Computed values

| crystal | space group | case | theory | remark | surface energy σ [J/m^2] |
|---|---|---|---|---|---|
| rhombohedral Ba₂AuO₂I | R3̄m, No. 166 | (112̄0) slab, 6.5 Å film | GGA-PBEsol | - | 0.45 |
| trigonal ordered In₀.₅Al₀.₅As | P3m1, No. 156 | (112̄0) slab, 4.1 Å film | GGA-PBEsol | - | 0.52 |
| orthorhombic Ca₄AuSnN₂ | Amm2, No. 38 | (110) slab, 4.3 Å film | DFT-LDA | - | 1.19 |
| orthorhombic MoNi₂ | Cmcm, No. 63 | (001) slab, 4.2 Å film | r²SCAN | - | 2.34 |
| monoclinic CdPbAsP | Cc, No. 9 | (010) slab, 8.6 Å film | GGA-PBEsol | - | 0.52 |
| rhombohedral MgCd₃STe₃ | R3m, No. 160 | (112̄0) slab, 11.2 Å film | HISS | doubtful: it includes the strain energy of another functional's geometry | 0.27 |
| orthorhombic LaPdSn₂ | Cmcm, No. 63 | (100) slab, 4.5 Å film | r²SCAN | - | 0.91 |
| orthorhombic Co₅Pt₆Cu | Cmmm, No. 65 | (010) slab, 11.4 Å film | r²SCAN | - | 2.14 |
| hexagonal ScInS₂ | P6₃/mmc, No. 194 | (112̄0) slab, 9.2 Å film | AM05 | doubtful: it includes the strain energy of another functional's geometry | 0.61 |
| TiVO4 | Pmma | (110) surface, 4.0 Å film | GGA-PBEsol | - | 1.44 |
| rhombohedral ordered Mg₀.₅Cd₀.₅Se | R3̄m, No. 166 | (112̄0) slab, 3.9 Å film | r²SCAN | - | 0.46 |
| CoGa2Al6 | Immm | (010) surface, 11.9 Å film | r²SCAN | - | 1.29 |